{"formula": "6H-BaRuO3", "sg": "P63/mmc", "case": "(0001) surface", "xc": "DFT-r2SCAN", "γ_surf [J m⁻²]": 1.3}
{"formula": "KMo₂O₄", "sg": "P1̄, triclinic", "case": "temperature: 900, bands: hse06, carriers: electrons, doping: 19", "xc": "perturbation theory (r2SCAN)", "high-frequency dielectric constant used as input to AMSET": 6.8}
{"formula": "Zr2TiN4", "sg": "I-42d", "xc": "r2SCANh", "magnetization M [μ_B/atom]": 0.0}
{"formula": "BaHfS₃(112̄0) surface", "sg": "R3̄, rhombohedral", "xc": "DFT-r2SCAN", "γ_surf [J m⁻²]": 0.5}
{"formula": "RuRh₂Si₄", "sg": "I4₁/a, tetragonal", "xc": "DFT-r2SCAN", "mass per unit volume [g cm⁻³]": 6.97, "energy relative to the most stable decomposition products [meV per atom]": 23, "cohesive energy [eV/atom]": 5.82}
{"formula": "LaBi₂", "sg": "Cmce, orthorhombic", "xc": "DFT-r2SCAN", "bulk modulus B_0 [GPa]": 51}
{"formula": "CsBa2GeO4F", "sg": "I4/mcm", "xc": "DFT-HSE06", "calculated minimum direct band gap [eV]": 6.01}
{"formula": "PtAuInBi", "sg": "P2₁/m, monoclinic", "xc": "DFT-r2SCAN", "formation energy from the elements [eV/atom]": -0.3}
{"formula": "wurtzite CdTe", "sg": "P63mc", "case": "temperature: 300", "xc": "DFT-r2SCAN", "r2SCAN Boltzmann-transport lattice thermal conductivity κ_l along the best-conducting direction at room temperature [W/(m K)]": 5.09, "average LTC at room temperature excluding isotope scattering, from r2SCAN Boltzmann transport calculations [W/(m K)]": 4.83, "fractional four-phonon contribution to the inverse lifetime of heat-carrying phonons at room temperature from Boltzmann transport theory at the r2SCAN level [%]": 30.6, "phonon MFP at 50% of cumulative κ_L at room temperature from the Boltzmann transport equation with r2SCAN [nm]": 112.7, "lattice thermal conductivity along the a axis at room temperature from the Boltzmann transport equation with r2SCAN [W/(m K)]": 4.61, "r2SCAN lattice thermal conductivity κ_L in the b direction at room temperature from the phonon Boltzmann equation [W/(m K)]": 4.61, "experimental value": "CdTe (F-43m): thermal conductivity 0.06 W/(cm K), or 6 W/(m K) (300 K)"}
{"formula": "Li₃NiIr₅Zn", "sg": "Cm, monoclinic", "xc": "DFT-r2SCAN", "electron mean free path–resistivity product λρ_0 [10⁻¹⁶ Ω m²]": 13.2, "resistivity times electron mean free path along the axis where the product is smallest [10⁻¹⁶ Ω m²]": 7.0, "resistivity times electron mean free path along the axis where the product is largest [10⁻¹⁶ Ω m²]": 65.2, "transport spin polarization (negative if minority spins dominate) [%]": 0.00}
{"formula": "Mo2O3", "sg": "R-3c", "case": "(01-12) surface", "xc": "DFT-r2SCAN", "electron work function [eV]": 3.9}
{"formula": "LuRuSi₃", "sg": "Cmmm, orthorhombic", "xc": "DFT-r2SCAN", "mean atomic volume [Å³ per atom]": 17}
{"formula": "MgPtF₆", "sg": "R3̄, rhombohedral", "xc": "DFT-r2SCAN", "lattice thermal conductivity along the a axis at room temperature from the Boltzmann transport equation with r2SCAN [W/(m K)]": 9.12, "r2SCAN lattice thermal conductivity κ_L in the b direction at room temperature from the phonon Boltzmann equation [W/(m K)]": 9.12, "c-axis phonon thermal conductivity κ_ph at room temperature (Boltzmann transport equation, r²SCAN meta-GGA) [W/(m K)]": 12.67, "phonon MFP at 50% of cumulative κ_L at room temperature from the Boltzmann transport equation with r2SCAN [nm]": 35.9, "average LTC at room temperature excluding isotope scattering, from r2SCAN Boltzmann transport calculations [W/(m K)]": 10.33, "fractional four-phonon contribution to the inverse lifetime of heat-carrying phonons at room temperature from Boltzmann transport theory at the r2SCAN level [%]": 8.3}
{"formula": "ZnSnO₂", "sg": "Pmn2₁, orthorhombic", "xc": "HSE06 with spin-orbit coupling where it matters, over all directions", "electron effective mass [m0]": 0.60}
{"formula": "Ca₂GeTeO₇", "sg": "Imma, orthorhombic", "case": "carriers: both", "xc": "DFT-HSE06", "smallest HSE06 direct gap between the top two valence bands near the band edge [eV]": 0.13}
{"formula": "orthorhombic CaHfO₃", "sg": "Pnma, orthorhombic", "xc": "DFT-r2SCAN", "bulk modulus B_0 [GPa]": 170}
{"formula": "Cs2SeO4", "sg": "Pnma", "xc": "DFT-HSE06", "magnetization M [μ_B/atom]": 0.0}
{"formula": "AgO(101) surface", "sg": "P4₂/m, tetragonal", "xc": "DFT-r2SCAN", "electron work function [eV]": 5.5}
{"formula": "Bi₂Ti₂O₇", "sg": "Cc, monoclinic", "xc": "DFT-r2SCAN", "magnetization M [μ_B/atom]": 0.0}
{"formula": "Na₄Zn₃(AsO₄)₃Cl", "sg": "P4̄3n, cubic", "xc": "DFT-r2SCAN", "magnetization M [μ_B/atom]": 0.0}
{"formula": "LiBeN", "sg": "P21/c", "xc": "vdW-DF3-opt2", "magnetization M [μ_B/atom]": 0.0}
{"formula": "LiLaSn₃Te₅", "sg": "R3m, rhombohedral", "xc": "DFT-r2SCAN", "mass per unit volume [g cm⁻³]": 5.75, "energy relative to the most stable decomposition products [meV per atom]": 27, "cohesive energy [eV/atom]": 3.45}
{"formula": "wurtzite SiC", "case": "temperature: 300", "xc": "DFT-HSE06", "lattice thermal conductivity (LTC) along the highest-LTC direction, HSE06-BTE, 300 K [W/(m K)]": 554.00, "mean phonon thermal conductivity κ_ph at room temperature for isotopically pure material (Boltzmann transport, HSE06) [W/(m K)]": 602.06, "four-phonon scattering fraction for heat-carrying phonons at room temperature (BTE, HSE06) [%]": 1.3, "phonon mean free path at 50% cumulative lattice thermal conductivity at room temperature (BTE, HSE06) [nm]": 1116.5, "lattice thermal conductivity κ_a at room temperature (Boltzmann transport, HSE06 hybrid functional) [W/(m K)]": 554.00, "bb component of the lattice thermal conductivity tensor at room temperature (BTE with HSE06 force constants) [W/(m K)]": 554.00, "experimental value": "SiC (6H, P63mc): thermal conductivity 4.9 W/(cm K) (single crystal, in the basal plane, 300 K, n-type, N impurity 1e17 per cm3, longitudinal heat flow)"}
{"formula": "In₃As₂P", "sg": "P3m1, trigonal", "case": "wavelength: 850, thickness: 1500, diameter: 30, bias: 3, gap: HSE06, bands: hse06", "xc": "a photodiode's simulation (drift-diffusion, with HSE06's gap and carriers and r2SCAN+rVV10's spectrum)", "bandwidth (BW) as a photodiode [GHz]": 37.39, "QE at 850 nm [%]": 100, "bandwidth-efficiency product [GHz]": 37.32, "J_sat [A/cm²]": 4591.1}
{"formula": "Mg3N2", "sg": "Ia-3", "case": "(111) surface", "xc": "DFT-r2SCAN", "E_vac − E_VBM [eV]": 3.5}
{"formula": "TlPb₄LaSe₆", "sg": "I4₁/amd, tetragonal", "case": "temperature: 600, bands: hse06, carriers: holes, doping: 19", "xc": "AMSET without the carriers' screening of phonons (r2SCAN's bands fitted to HSE06's, with spin-orbit coupling)", "thermoelectric power from AMSET for 10¹⁹ holes/cm³ at 600 K [μV/K]": 229, "AMSET-calculated p-type power factor maximized over carrier concentration at 600 K [μW/(cm K²)]": 8.0, "maximum p-type power factor along the best axis at 600 K from AMSET [μW/(cm K²)]": 11.9, "p-type power factor anisotropy at 600 K (AMSET, best-axis peak over worst-axis value at the same doping)": 187.2, "maximum p-type thermoelectric figure of merit at 600 K (assumed κ_L)": 0.23}
{"formula": "VO", "sg": "C2/m", "xc": "r2SCAN+DMFT at 600 K with no U on the anions, paramagnetic, from the conductivity under 0.5 eV", "plasma energy from the DMFT conductivity integrated up to 0.5 eV [eV]": 3.03}
{"formula": "Ag₃VO₄", "sg": "P4̄3n, cubic", "xc": "r2SCAN+U", "formation energy from the elements [eV/atom]": -1.2}
{"formula": "Mn₃Ni₂Cu(0001) surface", "sg": "P3̄m1, trigonal", "xc": "DFT-r2SCAN", "electron work function [eV]": 4.0}
{"formula": "Si₂O₃Se", "sg": "Ima2, orthorhombic", "xc": "DFT-r2SCAN", "electronic contribution to the dielectric constant from r2SCAN": 2.77}
{"formula": "Li2MgAlBTe5", "sg": "C2221", "xc": "B3LYP", "magnetization M [μ_B/atom]": 0.0}
{"formula": "Gd₂CuTiO₆", "sg": "P2₁/c, monoclinic", "xc": "r2SCAN+U, with HSE06's ε∞", "static dielectric constant κ": 29}